| crystal | space group | system | theory | remark | result |
|---|---|---|---|---|---|
| TiSi2 | Cmcm | Br bound to the Si vacancy, the lowest of the inequivalent Si sites, Br next to 4 Ti and 8 Si, including the vacancy's formation, Br taken from HBr with release of H2, removed Si referred to the pure element | DFT-r2SCAN | not checked against measurements | solution energy (without zero-point energy) 3.61 eV; solution energy (with zero-point energy) 3.61 eV |
| compacted amorphous SiO2 | - | reaction Si-O + H2 → Si-H + H-O of one molecule with one Si-O bond, at one 1.63 Å bond picked as typical, with the attacked Si bonded to 4 O, and the leaving O to 2 Si at an angle of 131° to the bond | r2SCAN+rVV10 | the glass is a bond-switching model; a higher saddle may lie on the way | zero-point correction to the transition-state energy (relative to the free gas and the empty glass) 0.14 eV |
| Ga2O3 in the amorphous state | - | O atom (bonded to 3 Ga; 2.81 Å from the defect) at interstitial H (charge -1; as H on metal; nearest metals Ga at 1.6 Å, Ga at 2.0 Å, Ga at 2.7 Å, Ga at 2.9 Å and Ga at 2.9 Å) | DFT-r2SCAN | such values missed their lab check; a learned potential made the glass; usually not the lowest form at this charge | quadrupole coupling C_Q of ¹⁷O 6.32 MHz; field-gradient asymmetry η 0.40 |
| pseudomorphic Si0.5Ge0.5 on Si(001) | - | Ge atom (bonded to 1 Si at 2.40 Å and 2 Ge at 2.44 to 2.58 Å; 2.1 Å from the defect's centre; 6.3 Å into the Si0.5Ge0.5 from the interface) at a Si vacancy (charge 0; 4.9 Å into the Si0.5Ge0.5 from the interface) in a stack | PBEsol ΔSCF on HSE06 geometries | atoms' shifts narrowly missed their lab check; one small model of the interface | core-level Ge 2p binding-energy shift (relative to the same atom without the defect) -0.19 eV; initial-state part of the Ge 2p shift (relative to the same atom without the defect) 0.05 eV; final-state (screening) part of the Ge 2p shift (relative to the same atom without the defect) -0.24 eV |
| Au_i in amorphous Al2O3 | - | charge 0, mean over cells' lowest sites | PBEsol on r2SCAN geometries | not checked against measurements; a learned potential made the glass | solution energy (against bulk Au) 2.97 eV; solution energy (against a free Au atom) -0.76 eV |
| amorphous Ga-Zn oxide (Ga:Zn = 1:1) | - | Zn atom (neighbours O at 1.87, 1.96 and 1.96 Å; nearest metal Zn at 2.91 Å; 2.21 Å from the defect) at an O vacancy holding one H (charge 0; as H on metal; the missing O was bonded to 2 Ga and 2 Zn; nearest metals Ga at 1.7 Å, Ga at 1.9 Å, Zn at 2.2 Å, Zn at 2.4 Å and Zn at 3.5 Å) | DFT-r2SCAN | a learned potential made the glass; this form is never the stable one in HSE06 | net s spin on the atom (in its PAW sphere) 0.013 electrons; net p spin on the atom (in its PAW sphere) 0.023 electrons; net d spin on the atom (in its PAW sphere) 0.020 electrons |
| hydroxylated monoclinic HfO2(-111), with 2.3 terminal OH, 2.3 bridging OH and 2.3 H2O per nm² | - | surface Hf atom (bonded to 6 O, and to C of the adsorbate; 2.0 Å below the adsorbate-free surface's top heavy atom) beside intact adsorbed hexafluoroacetylacetone (enol), coverage 0.76 per nm² | PBEsol ΔSCF on r2SCAN+rVV10 geometries | its lab check passed, but had no case like this; its calibration, in a metal, may not carry over; at best metastable, as a reacted form is lower; a bond of the surface opens; less sure for a transition metal in a compound | core-level Hf 4f7/2 binding energy (from the vacuum level of the adsorbate-free surface, calibrated to one measured line) 20.59 eV |
| reaction Ru(EtCp)* → Ru* + (EtCp)* on Ru(10-15) | - | - | harmonic transition-state theory on r2SCAN+rVV10//rev-vdW-DF2 | the same calculation in rev-vdW-DF2 missed its lab check on barriers; an adsorbate's ring lies on the surface, and has nearly left its metal | log10 of the forward rate constant in s⁻¹ (200 °C) 1.5; log10 of the forward rate constant in s⁻¹ (300 °C) 3.5; log10 of the forward rate constant in s⁻¹ (400 °C) 4.9 |